First-principles data

## aluminum antimonate (space group P3_121), at 1.5 GPa
PW91 results
computed minimum vertical band gap: 2.694 eV

## TlAuSnF6 (space group P3m1)
GW (G0W0 from PBEsol) results
computed minimum vertical band gap: 3.884 eV

## indium oxide (space group P3_121), +1% biaxial strain in the (11-20) plane, other dimensions held
r²SCAN+rVV10 results
computed minimum vertical band gap: 0.809 eV
experimental value: unstrained In2O3 (cubic, Ia-3): band gap = 2.8 eV

## Ag2TaNbO6 (space group R-3)
DFT-PBEsol results
computed minimum vertical band gap: 1.515 eV